Calculated properties

hexagonal Al3BC (P6_3cm)
functional: DFT-r2SCAN
E_form: -0.21 eV atom⁻¹

trigonal MgCdTe2 (P3m1)
functional: r2SCAN+rVV10
E_form: -0.77 eV atom⁻¹

orthorhombic LiMnVO4 (Cmcm)
functional: DFT-r2SCAN
E_form: -2.44 eV atom⁻¹

monoclinic Pb3GeO5 (P2_1)
functional: r2SCAN+rVV10
E_form: -1.50 eV atom⁻¹

La4Au2O (Fd-3m)
functional: r2SCAN+rVV10
E_form: -1.37 eV atom⁻¹

cubic Zr3AlC (Pm-3m)
functional: r2SCAN+rVV10
E_form: -0.61 eV atom⁻¹

monoclinic Tl2NpF6 (C2/c)
functional: DFT-r2SCAN
E_form: -3.12 eV atom⁻¹

monoclinic CaInF5 (C2/c)
functional: DFT-r2SCAN
E_form: -3.40 eV atom⁻¹

orthorhombic Ca5Ga2As6 (Pbam)
functional: r2SCAN+rVV10
E_form: -1.14 eV atom⁻¹

hexagonal Sc3IrAl3Si2 (P-62m)
functional: DFT-r2SCAN
E_form: -0.93 eV atom⁻¹

HoNiAl4 (Cmcm)
functional: DFT-r2SCAN
E_form: -0.59 eV atom⁻¹

tetragonal tin ditelluride (I4/mcm)
functional: r2SCAN+rVV10
E_form: -0.11 eV atom⁻¹

rhombohedral Sr2CuO2Br (R-3m)
functional: DFT-r2SCAN
E_form: -2.29 eV atom⁻¹

tetragonal Sr2NiNbO6 (I4/m)
functional: DFT-r2SCAN
E_form: -2.68 eV atom⁻¹

tetragonal BeIn2Se4 (I-42m)
functional: DFT-r2SCAN
E_form: -0.77 eV atom⁻¹

orthorhombic Ca3Cu2O5 (Immm)
functional: r2SCAN+rVV10
E_form: -2.31 eV atom⁻¹

HfCoIn (Cmcm)
functional: DFT-r2SCAN
E_form: -0.26 eV atom⁻¹

KNaCdO2 (C2/m)
functional: DFT-r2SCAN
E_form: -1.30 eV atom⁻¹

triclinic La16Ni7MnIr8O48 (P-1)
functional: r2SCAN+U
E_form: -2.51 eV atom⁻¹

cubic titanium monobromide (Fm-3m), no spin
functional: DFT-r2SCAN
E_form: 0.12 eV atom⁻¹

K2SiAs2 (Ibam)
functional: r2SCAN+rVV10
E_form: -0.58 eV atom⁻¹

ScAl7N8 (Cm)
functional: DFT-HSE06
E_form: -1.50 eV atom⁻¹

BaSb2P (C2/m)
functional: r2SCAN+rVV10
E_form: -0.64 eV atom⁻¹

Er2RhAl4Ge2 (I4/mmm)
functional: DFT-r2SCAN
E_form: -0.82 eV atom⁻¹

orthorhombic TbAsS (Pnma)
functional: DFT-r2SCAN
E_form: -1.82 eV atom⁻¹

monoclinic Co32B31Cl (Pm), no spin
functional: DFT-r2SCAN
E_form: -0.18 eV atom⁻¹

Ac3Mg2Au3In (Amm2)
functional: DFT-r2SCAN
E_form: -0.74 eV atom⁻¹

tetragonal CaZr2Ir2 (I4/mmm)
functional: DFT-r2SCAN
E_form: -0.78 eV atom⁻¹

Heusler MgNi2Sb
functional: DFT-r2SCAN
E_form: -0.20 eV atom⁻¹

cubic perovskite strontium ferrate(IV)
functional: r2SCAN+U
E_form: -2.24 eV atom⁻¹

tetragonal MnGaSi (P4/nmm)
functional: DFT-r2SCAN
E_form: -0.17 eV atom⁻¹

trigonal YPaRe4 (P-3m1)
functional: DFT-r2SCAN
E_form: -0.20 eV atom⁻¹